First-principles data

ScZrZn6 [Amm2, No. 38] | r2SCAN | width of hyperbolic range: 0.00 eV | mean interband ε2 from 800 to 2500 nm: 50
SrCa2Cu9 [R-3m, No. 166] | r2SCAN | width of hyperbolic range: 0.00 eV | mean interband ε2 from 800 to 2500 nm: 47